Computed values

Ra2SrCaBr8 [C2/m, no. 12] by SG4 (remark: doubtful: it includes the strain energy of another functional's geometry) -> excess enthalpy over a mechanical mixture of R-3m RaSrBr4 and R-3m RaCaBr4 1.232 meV atom⁻¹